First-principles data

Formula  Space group  Case  Functional  Remark  Surface energy [J/m²]
GaSn2Sb  I-42d  (100) surface  r2SCAN+rVV10  -  0.67
GaSb15Br48(11-1) slab  No. 8  -  r2SCAN+rVV10  -  0.17
ZrAl3-type MgPd3(114) slab  -  -  r2SCAN meta-GGA  -  1.38
WNiSi  Pnma  (112) surface, no spin  r2SCAN meta-GGA  -  2.21
Sn7WO16(011) slab  No. 71  -  DFT (PBEsol)  -  0.91
La2SbTe3  P4/nmm  (112) surface  r2SCAN+rVV10  -  0.61
CaAu6(44-1) slab  No. 15  -  r2SCAN meta-GGA  -  0.92
Ni5B2  C2/c  (201) surface, no spin  r2SCAN meta-GGA  -  2.64
Ba8Sr7Bi8CdIn8O48(010) slab  No. 1  -  r2SCAN meta-GGA  may be polar  1.08
Mg4NiRh(211) slab  No. 97  no spin  r2SCAN+rVV10  -  1.37
TiRh3Zn2  P-3m1  (10-10) surface  r2SCAN+rVV10  -  2.51
Y4Si3  I-43d  (310) surface  r2SCAN meta-GGA  -  1.37
ditantalum carbide (Ta2C)  No. 166  (0001) face  r2SCAN meta-GGA  -  2.52
H-type lanthanum pyrosilicate(100) slab  -  -  r2SCAN meta-GGA  -  0.76
CuSn2Sb3(001) slab  No. 9  -  RPBE  -  0.36
Ga2SbAs  I-42d  (110) surface  r2SCAN+rVV10  -  0.75
HgCdAsBr(001) slab  No. 51  -  r2SCAN+rVV10  -  0.19
Sc3ReO(10-1) slab  No. 12  -  r2SCAN meta-GGA  -  1.51
TiGe2O6(211) slab  No. 136  -  r2SCAN+rVV10  -  1.29
Ba2In(210) slab  No. 62  -  r2SCAN meta-GGA  perhaps lowered by a distortion  0.41
Ca2YBiO6(11-26) slab  No. 146  -  r2SCAN meta-GGA  -  1.26
Zr2Co17(0001) slab  No. 194  -  r2SCAN meta-GGA  -  2.36
Hf3SiO(010) slab  No. 63  -  r2SCAN+rVV10  -  1.95
Mg2Si5N8(010) slab  No. 4  -  r2SCAN meta-GGA  perhaps lowered by a distortion  2.06
ScTaC(0001) slab  No. 164  -  r2SCAN+rVV10  -  1.34
gallium antimonate (GaSbO4)  No. 65  (010) face  DFT (PBEsol)  -  0.53
Sc6Bi5Te(131) slab  No. 12  -  r2SCAN+rVV10  -  0.63
ScMgIn  P-62m  (21-31) surface  r2SCAN meta-GGA  -  1.12
LiCu7P8N16  I-4  (100) surface  r2SCAN meta-GGA  -  1.76
Al32Sb16P15N  I-4  (121) surface  r2SCAN meta-GGA  -  0.88
Y5Si4(011) slab  No. 14  -  r2SCAN meta-GGA  -  1.21
Cs2GeO2  P-1  (111) surface  r2SCAN+rVV10  -  0.35